Calculated properties

HSE06 hybrid DFT run on Pb4ZnNi2 in C2/m finished: volume = 21.9 A^3/atom
rev-vdW-DF2 run on ScSbS3 in P21/m finished: volume = 23.1 A^3/atom